compound, space group, case, theory, remark, result
SrAu2GeS4, I222, -, "a photodiode's simulation (drift-diffusion, with HSE06's gap and carriers and r2SCAN+rVV10's spectrum)", "for evenly absorbed light, since the calculation absorbs none", photodiode 3 dB bandwidth 2.14 GHz; saturation photocurrent per unit area 469.2 A/cm²
Bi2SeS2, R-3m, -, "a photodiode's simulation (drift-diffusion, with HSE06's gap and carriers and r2SCAN+rVV10's spectrum)", -, photodiode 3 dB bandwidth 13.76 GHz; product of 3 dB bandwidth and QE 12.07 GHz; saturation photocurrent per unit area 14393.9 A/cm²; QE (λ = 940 nm) 88 %
Tl2Sn2S5, C2/c, -, "a photodiode's simulation (drift-diffusion, with HSE06's gap and AMSET on r2SCAN's bands)", -, photodiode 3 dB bandwidth 0.69 GHz; product of 3 dB bandwidth and QE 0.69 GHz; saturation photocurrent per unit area 78.5 A/cm²; QE (λ = 355 nm) 100 %
NaErP2S6, P-1, -, "a photodiode's simulation (drift-diffusion, with HSE06's gap and AMSET on r2SCAN's bands)", -, photodiode 3 dB bandwidth 1.56 GHz; product of 3 dB bandwidth and QE 1.56 GHz; saturation photocurrent per unit area 155.0 A/cm²; QE (λ = 213 nm) 100 %
cadmoindite (CdIn2S4), -, -, "a photodiode's simulation (drift-diffusion, with HSE06's gap and AMSET on r2SCAN's bands)", -, photodiode 3 dB bandwidth 11.31 GHz; product of 3 dB bandwidth and QE 11.31 GHz; saturation photocurrent per unit area 674.2 A/cm²; QE (λ = 355 nm) 100 %
Ba3B2N4, P2_12_12_1, "wavelength: 355, thickness: 2000, diameter: 50, bias: 3, gap: HSE06, bands: semilocal, hole mobility: 3", "a photodiode's simulation (drift-diffusion from r2SCAN and HSE06, with an input set by hand)", "with an input set by hand; for evenly absorbed light, since the calculation absorbs none", photodiode 3 dB bandwidth 0.30 GHz; saturation photocurrent per unit area 104.3 A/cm²
Sm2S3, Pnma, -, "a photodiode's simulation (drift-diffusion, with HSE06's gap and AMSET on r2SCAN's bands)", -, photodiode 3 dB bandwidth 3.70 GHz; product of 3 dB bandwidth and QE 3.70 GHz; saturation photocurrent per unit area 318.5 A/cm²; QE (λ = 355 nm) 100 %
chalcopyrite CuBSe2, -, -, "a photodiode's simulation (drift-diffusion, with HSE06's gap and AMSET on r2SCAN's bands)", -, photodiode 3 dB bandwidth 41.38 GHz; product of 3 dB bandwidth and QE 0.101 GHz; saturation photocurrent per unit area 11484.1 A/cm²; QE (λ = 470 nm) 0.00 %
BaNiO2, Cmcm, "wavelength: 430, thickness: 400, diameter: 20, bias: 0.8, gap: HSE06, bands: semilocal, shift: -0.16", "a photodiode's simulation (drift-diffusion from r2SCAN+U and HSE06, with an input set by hand)", with an input set by hand, photodiode 3 dB bandwidth 2.35 GHz; QE (λ = 430 nm) 71 %; product of 3 dB bandwidth and QE 1.67 GHz; saturation photocurrent per unit area 2464.8 A/cm²
2H-MoTe2, P6_3/mmc, -, "a photodiode's simulation (drift-diffusion, with HSE06's gap and carriers and r2SCAN+rVV10's spectrum)", -, photodiode 3 dB bandwidth 23.39 GHz; product of 3 dB bandwidth and QE 23.35 GHz; saturation photocurrent per unit area 2112.4 A/cm²; QE (λ = 850 nm) 100 %
KC2N3, P2_1/c, -, "a photodiode's simulation (drift-diffusion, with HSE06's gap and AMSET on r2SCAN's bands)", -, photodiode 3 dB bandwidth 0.01 GHz; product of 3 dB bandwidth and QE 0.01 GHz; saturation photocurrent per unit area 0.5 A/cm²; QE (λ = 193 nm) 100 %
orthorhombic MgSiN2, Pna2_1, "wavelength: 248, thickness: 2000, diameter: 80, bias: 5, gap: HSE06, bands: semilocal, hole mobility: 5", "a photodiode's simulation (drift-diffusion from r2SCAN and HSE06, with an input set by hand)", "with an input set by hand; for evenly absorbed light, since the calculation absorbs none", photodiode 3 dB bandwidth 0.74 GHz; saturation photocurrent per unit area 161.7 A/cm²